DFT results

Compound & System & Theory & Remark & Result \\
\hline
Langmuir–Hinshelwood step Rh(CH$_2$CHCH$_2$)(CO)$_2$* + H* → Rh(CO)$_2$* + CH$_3$CHCH$_2$* on the (211) surface of Rh precovered with 11.2 H per nm² & 1.07 nm² surface supercell & harmonic transition-state theory on RPBE//rev-vdW-DF2 & the layer rearranges into a higher form than its reference, and a lower one may exist; the barrier may be too low, as DFT didn't follow the whole path; DFT didn't follow the whole path; may be too fast, as any rise to the separated fragments isn't counted & log10 of the forward rate constant in s⁻¹ (200 °C, per site at unit coverages) 5.1; log10 of the forward rate constant in s⁻¹ (300 °C, per site at unit coverages) 6.6; log10 of the forward rate constant in s⁻¹ (400 °C, per site at unit coverages) 7.7 \\
Ni(111) step in which adsorbed Zn(Me-amd)(C$_2$H$_5$) loses C$_2$H$_5$, with Zn(Me-amd) and C$_2$H$_5$ both staying adsorbed & Me-amd: N,N'-dimethylacetamidinate & harmonic transition-state theory on RPBE//rev-vdW-DF2 & only an estimate, as no saddle converged & log10 of the forward rate constant in s⁻¹ (200 °C) 7.4; log10 of the forward rate constant in s⁻¹ (300 °C) 8.3; log10 of the forward rate constant in s⁻¹ (400 °C) 9.0; log10 of the backward rate constant in s⁻¹ (300 °C, per site at unit coverages) 5.3; log10 of the reaction probability per collision from the gas (300 °C) -11.7 \\
surface reaction CH$_3$CH$_2$I* → C$_2$H$_5$* + I* over Mo(110) in the presence of 2.3 adsorbed acac groups per nm² & 1.75 nm² cell, acac: acetylacetonate & harmonic transition-state theory on r2SCAN+rVV10//rev-vdW-DF2 & the same calculation in rev-vdW-DF2 missed its lab check on clean surfaces' barriers; the layer has a lower arrangement that the search missed & log10 of the forward rate constant in s⁻¹ (200 °C) 6.4; log10 of the forward rate constant in s⁻¹ (300 °C) 7.5; log10 of the forward rate constant in s⁻¹ (400 °C) 8.4 \\
surface reaction CH$_3$CH$_2$OH* → CH$_3$CHOH* + H* over Ir(111) in the presence of 3.1 adsorbed acac groups per nm² & 1.61 nm² cell, acac: acetylacetonate & harmonic transition-state theory on r2SCAN+rVV10//rev-vdW-DF2 & the same calculation in rev-vdW-DF2 missed its lab check on clean surfaces' barriers; the layer has a lower arrangement that the search missed; the search may have missed a lower arrangement of the layer & log10 of the forward rate constant in s⁻¹ (200 °C) 4.4; log10 of the forward rate constant in s⁻¹ (300 °C) 5.9; log10 of the forward rate constant in s⁻¹ (400 °C) 7.0; log10 of the reaction probability per collision from the gas (300 °C, if the layer doesn't block it) -6.3 \\
loss of one I atom from adsorbed SiHI$_2$ to the surface, forming SiHI* and I*, on Si-terminated Mo$_5$Si$_3$(110) & - & harmonic transition-state theory on RPBE//rev-vdW-DF2 & - & log10 of the forward rate constant in s⁻¹ (200 °C) 7.5; log10 of the forward rate constant in s⁻¹ (300 °C) 8.4; log10 of the forward rate constant in s⁻¹ (400 °C) 9.0; log10 of the backward rate constant in s⁻¹ (300 °C, per site at unit coverages) 4.1 \\
reaction Al(iPr-amd)I2* → AlI2* + iPr-amd* on Al/Cu-terminated η2-CuAl(001) (axes b < c < a) & iPr-amd: N,N'-diisopropylacetamidinate & harmonic transition-state theory on RPBE//rev-vdW-DF2 & - & log10 of the forward rate constant in s⁻¹ (200 °C) 7.3; log10 of the forward rate constant in s⁻¹ (300 °C) 8.2; log10 of the forward rate constant in s⁻¹ (400 °C) 8.8; log10 of the backward rate constant in s⁻¹ (300 °C, per site at unit coverages) 4.8; log10 of the reaction probability per collision from the gas (300 °C) -12.9 \\
elementary step Al(CH$_3$CH(CH$_2$)CH$_3$)2(EtCp)(ads) → Al(CH$_3$CH(CH$_2$)CH$_3$)2(ads) + EtCp(ads) on NiAl(100) (Al termination) & - & harmonic transition-state theory on RPBE//rev-vdW-DF2 & a bond is so stretched that an adsorbate may be little more than its pieces; an adsorbate's ring lies on the surface, and has nearly left its metal; the path may not begin at the reactant's pose; further bonds break past the saddle & log10 of the forward rate constant in s⁻¹ (200 °C) 7.1; log10 of the forward rate constant in s⁻¹ (300 °C) 8.1; log10 of the forward rate constant in s⁻¹ (400 °C) 8.9 \\
adsorbed SiCl$_4$ → adsorbed SiCl$_3$ + adsorbed Cl on Ni/Si-terminated NiSi(111) bearing 0.6 iPr-dad ligands per nm² & 1.54 nm² cell, iPr-dad: 1,4-diisopropyl-1,4-diazabutadiene & harmonic transition-state theory on RPBE//rev-vdW-DF2 & the saddle is mainly another motion than the bond's breaking; may be too fast, as any rise to the separated fragments isn't counted; the reactant is unbound in this method, so this means little & log10 of the forward rate constant in s⁻¹ (200 °C) 4.8; log10 of the forward rate constant in s⁻¹ (300 °C) 6.2; log10 of the forward rate constant in s⁻¹ (400 °C) 7.1 \\